Calculated properties

compound & symmetry & theory & average partial charge on rubidium by Bader partitioning [e] & average partial charge on potassium by Bader partitioning [e] & average partial charge on gold by Bader partitioning [e] & average partial charge on bismuth by Bader partitioning [e] \\
\hline
monoclinic Rb3KAu2Bi2 & Pm, #6 & r2SCAN+rVV10 & 0.73 & 0.75 & -0.70 & -0.76 \\